First-principles data

At the DFT-LDA level, NbMo (Imma, No. 74) (remark: without LO-TO splitting) shows a highest phonon wavenumber at q = 0 (without LO–TO splitting) of 260 cm^-1.

According to MS-PBEl, ZnMgO2 (Pmmn, No. 59) has an atomic volume of 10 Å^3/atom.

At the PET-OMAD-S (machine-learned potential) level, Sc3AuIn2Al3 (P-62m, No. 189) shows a lowest q = 0 optical phonon frequency ν_opt (minus sign if imaginary) of 79.25 cm^-1.

At the hybrid DFT (HSE06) level, Mo2SSe2Te (P3m1) (on the lattice of Sn2SSe2Te) shows a maximum atom-resolved spin moment of 2.061 μ_B.

According to hybrid DFT (HSE06), Mg6In2N (Fm-3m, No. 225) (remark: without LO-TO splitting) has a highest phonon wavenumber at q = 0 (without LO–TO splitting) of 433 cm^-1.

At the DFT (r2SCAN) level, CaMg3C4N8 (R-3m, No. 166) shows a direction-averaged hole mass m_h (harmonic mean) of 0.997 m_0, a highest Γ-point phonon frequency of the simulation cell of 2155 cm^-1 and a mixing energy relative to MgCN2 and CaCN2 in the R-3m structure of 24.91 meV/atom.

According to DFT (PBEsol), MnPd5 (P-62m, No. 189) (remark: not the ground state) has a speed of sound (shear waves, polycrystal) of 2.167 km s⁻¹ and a θ_D from the mean sound velocity of 298.4 K.

At the DFT-LDA level, FrNa2AsTe4 (I-42m, No. 121) shows an atomic volume of 37 Å^3/atom.